DFT results

| compound | space group | system | functional | result |
|---|---|---|---|---|
| cadmium diarsenide(110) surface | No. 98 | - | r2SCAN+rVV10 | surface energy 0.74 J/m² |
| As3 K2 La3 | No. 193 | non-spin-polarized | r2SCAN+rVV10 | density 5.05 g/cm³; cohesive energy 4.09 eV/atom; states at Fermi level 0.437 per eV per atom |
| Se5 Sn1 Sr2 | No. 18 | - | HSE06 | calculated least direct gap 1.80 eV; calculated band gap with spin-orbit coupling 1.71 eV |
| berlinite (aluminum phosphate) | No. 152 | - | DD-RSH-CAM | calculated excess of the least direct gap over the band gap by DD-RSH-CAM 0.09 eV |